First-principles data

orthorhombic Ir3Co (100) surface (Imm2, No. 44), d_slab = 6.7 Å | vdW-DF-C09 | net magnetization 0.50 μB/atom